{"formula": "Cl on the Co site at the Σ3 (112)[1-10] symmetric tilt GB in CaF₂-type CoSi2", "case": "0.96 at/nm² of solute", "xc": "PBEsol", "remark": "not checked against measurements", "E_seg at the most stable site vs. the same site type in bulk CoSi2 (negative if bound) [eV]": -0.46}